First-principles data

[r²SCAN] a-In-Ga-O (cation ratio In:Ga = 1:2), O atom (bonded to 1 In and 2 Ga at 1.86 to 2.10 Å), sample 1, generated by quenching, no defect introduced (remark: such values missed their lab check; a learned potential made the glass): ¹⁷O QCC (C_Q) = 6.27 MHz, EFG asymmetry parameter η = 0.25
[HSE06 on r2SCAN geometries] amorphous indium gallium zinc oxide with an atomic ratio of In:Ga:Zn = 5:1:6, O atom (bonded to 3 In and 1 Zn at 2.02 to 2.23 Å), sample 1, generated by quenching, no defect introduced (remark: such values missed their lab check; a learned potential made the glass): ¹⁷O QCC (C_Q) = 2.31 MHz